First-principles data

Co diffusion along the (10-11)[1-210] symmetric tilt grain boundary in hcp Ru was studied in DFT-PBEsol (remark: the same calculation in r2SCAN missed its lab check), where its activation energy including any defect formation (along [1-210]) equals 4.27 eV, its activation energy including any defect formation (along [10-1-2]) equals 4.87 eV, its activation energy in the easiest direction minus the bulk's equals -0.92 eV and its activation energy in the easiest direction minus the bulk's, plus the segregation energy equals -1.36 eV. Within rev-vdW-DF2, Ni(EtCp)2 adsorbed on Ni/Si-terminated NiSi(010) (axes b < a < c) is found to have a zero-point energy change on adsorption of 0.03 eV, a net Bader charge on the adsorbate of -1.00 e, a work function change on adsorption (one adsorbate per 1.73 nm²) of -0.61 eV and a highest harmonic wavenumber of the adsorbate of 3152 cm-1. An O atom (bonded to 3 Ga and 1 Zn; 3.13 Å from the defect) at an O vacancy (charge 0; the missing O was bonded to 1 In, 2 Ga and 1 Zn; nearest metals Ga at 1.5 Å, Zn at 1.7 Å, Ga at 2.3 Å, In at 2.3 Å and Ga at 3.5 Å) in amorphous phase of In-Ga-Zn-O with 1:4:1 cation stoichiometry was studied in LAK on r²SCAN geometries (remark: such values missed their lab check; a learned potential made the glass; the sign means little, as η is near 1), where its quadrupole coupling C_Q of ¹⁷O equals 2.98 MHz. Within G0W0@ωB97X-D3(BJ)//ωB97X-D3(BJ), gaseous AlMe3(py) (name: trimethyl(pyridine)aluminium) (remark: not checked against measurements) is found to have a binding energy of occupied level 14 (counted from the highest, with levels of like energy grouped) of 20.7 eV, a binding energy of occupied level 15 (counted from the highest, with levels of like energy grouped) of 21.1 eV, a binding energy of occupied level 16 (counted from the highest, with levels of like energy grouped) of 21.6 eV, a binding energy of occupied level 17 (counted from the highest, with levels of like energy grouped) of 25.2 eV, a binding energy of occupied level 18 (counted from the highest, with levels of like energy grouped) of 26.2 eV and a binding energy of occupied level 19 (counted from the highest, with levels of like energy grouped) of 30.3 eV. A pair made of an Al atom occupying a Si lattice site and an interstitial Li atom in alpha-quartz silica (charge -1, spin 1/2, about C1 symmetry, nucleus: Si with 4 O at 1.63 to 1.70 Å and 1 Li at 2.62 Å, 2.65 Å from the atom with the most spin) was studied in DFT-HSE06 (remark: this charge is never the stable one; the isotropic part lacks core polarization), where its principal ²⁹Si hyperfine value (smallest in size) equals -85.8 MHz, its principal ²⁹Si hyperfine value (middle in size) equals -86.7 MHz and its principal ²⁹Si hyperfine value (largest in size) equals -125 MHz. An O atom (bonded to 2 In and 2 Zn at 1.88 to 2.22 Å) in amorphous In-Ga-Zn oxide (In:Ga:Zn = 3:1:1) (defect-free, quenched sample 7) was studied in LAK on r²SCAN geometries (remark: such values missed their lab check; a learned potential made the glass; the sign means little, as η is near 1), where its quadrupole coupling C_Q of ¹⁷O equals 2.75 MHz. Within HISS, a Co atom occupying a Ti lattice site in tetragonal strontium titanate (I4/mcm, no. 140) (net spin moment: 4 μB for charge -1, 3 μB for charge -2) (remark: depends on the cell's size; may include a distortion of the host itself; such values missed their lab check) is found to have a vertical emission energy if radiative (electron capture at charge -1) of 1.01 eV, a vertical photoionization energy (electron release from charge -2) of 3.13 eV, a vertical emission energy if radiative (hole capture at charge -2) of 0.92 eV and a vertical photoionization energy (hole release from charge -1) of 3.05 eV. An O atom (neighbours In at 2.00 Å (which has 5 O), In at 2.07 Å (6 O), In at 2.09 Å (5 O)) in low-density amorphous InGaZnO4 (4.75 g/cm³) (no defects, quench #5, broadening = 1 eV, energy calibrated to expt. ZnO peak) was studied in r²SCAN with half a core hole (remark: not checked against measurements; a learned potential made the glass), where its peak cross-section of the O K-edge absorption (1st of 3 peaks) equals 0.97 Mb, its peak cross-section of the O K-edge absorption (2nd of 3 peaks) equals 0.80 Mb and its peak cross-section of the O K-edge absorption (3rd of 3 peaks) equals 0.84 Mb. H_i at the 30° C-core Shockley partial in silicon carbide (F-43m, no. 216) (Burgers vector 1/6⟨112⟩, line along ⟨110⟩, glide plane (111), core structure: glide set, with its core atoms paired along the line, one defect per 12.3 Å of line) was studied in DFT-r2SCAN (remark: this method missed its lab check in Si; the core shifts or is rebuilt, so it depends on the defects' spacing), where its binding energy to the dislocation (positive if they attract, Fermi level 0.49 eV above the valence band) equals 1.98 eV and its binding energy to the dislocation (positive if they attract, Fermi level 1.72 eV above the valence band) equals 2.80 eV. Within r²SCAN+rVV10, a Ga dangling bond back-bonded to three N atoms near the interface of SiO2 on the polar faces of GaN (0.7 Å into the GaN from interface 1, the Ga face, (0001), of GaN against SiO2, total charge 0, reaction: among the atoms of Ga-H + HF, a step that breaks Ga-O and F-H and forms Ga-F and H-H) (remark: one path at one site in one model; the H2 is bound to the site; an end point may not be fully relaxed; the path dips below its end; not checked against measurements) is found to have a reaction energy (final less initial state) of -0.65 eV. Within r²SCAN on HSE06 geometries, a pair made of a P atom occupying a Si lattice site and a Ti atom occupying a Si lattice site in β-silicon nitride (P63/m, no. 176) (charge -2, spin 1/2, about C1 symmetry, nucleus: Si with 4 N at 1.67 to 1.77 Å, 2.96 Å from the atom with the most spin) (remark: the isotropic part lacks core polarization) is found to have an isotropic ²⁹Si hyperfine coupling a of -22.2 MHz and an axial ²⁹Si hyperfine coupling b (A∥ = a + 2b) of -0.80 MHz. The metal atom (of those within 4 Å) whose 1s level changes most at interstitial H (charge +1) in amorphous In-Zn mixed oxide with a molar In-to-Zn ratio of 2:1 was studied in LAK ΔSCF on r²SCAN geometries (remark: not checked against measurements; a learned potential made the glass; some sites aren't minima in HSE06; some sites include a lasting rearrangement of the glass), where its scatter (1σ) of the core-level Zn 2p binding-energy shift (over 14 sites where that is Zn) equals 0.22 eV. Within r²SCAN+rVV10 on r²SCAN geometries, the recoil ejection of F from the surface of MoS2 monolayer with S partially exchanged for F (1.4 × 10¹⁴ cm⁻²) (F recoil perpendicular to and away from the surface, site 0.27 Å below the outermost atom, 3 F–Mo surface bonds, cell area 1.40 nm², 0 K) (remark: not checked against measurements) is found to have a frozen-atom removal energy (to take neutral F far away with every atom frozen) of 4.64 eV. the aqueous oxidation of the Si-Ge bond of SiH2(GeH3)-GeH3 (a cluster model of SiGe) by Br2 (3 further explicit waters, etchant at 1 mol/L, one-step oxidation) was studied in ωB97M-V/C-PCM//B3LYP-D4 (remark: this method missed its lab check; the change with temperature is unreliable; ωB97M-V's barriers for Ge and SiGe are far above those from measured etch rates), where its log10 of the Eyring rate per bond in s⁻¹ (80 °C, 1 mol/L of etchant) equals -6.7. Randomly distributed S_Cu substitutional defects in copper (Fm-3m, no. 225) (12.0 defects per 100 lattice sites) was studied in r²SCAN on PBEsol geometries, where its density of states at the Fermi level equals 0.25 states/(eV atom). Within DFT-r2SCAN, the recoil ejection of HfCl4 from the surface of initially bare amorphous HfO2, then modified (added HCl: 7.5 per nm²) (kick along the outward normal to the group HfCl4 as a whole with ligands that it shared with its neighbours, which has 2 Hf-Cl and 2 Cl-Hf bonds to the surface and whose Hf lies 2.09 Å below the highest atom, 1.19 nm² cell at 0 K) (remark: a learned potential made the glass) is found to have a mean length of its Hf-Cl bonds to the surface (before the kick) of 2.54 Å, a mean length of its Cl-Hf bonds to the surface (before the kick) of 2.75 Å, a mean Hf-Cl bond length within the group (before the kick) of 2.42 Å, a total Bader charge of the group (before the kick) of -0.13 e, a Bader charge of the kicked Hf (before the kick) of 2.39 e and a mean Bader charge of the Cl bonded to it (before the kick) of -0.67 e.